Computed values

PBEsol run on potassium hexabromoosmate(IV) (K2OsBr6) in C2/m, no. 12, (110) surface plane, 11.7 Å thick layer finished: net magnetic moment = 0.22 μB per atom
HSE06 run on SrMg8Zn4 in C2/m, no. 12, neutral antisite Mg on the Zn sublattice (Mg_{Zn}), pure-element reservoirs, 26-atom supercell (remark: doubtful: it includes the strain energy of another functional's geometry) finished: formation energy = 0.40 eV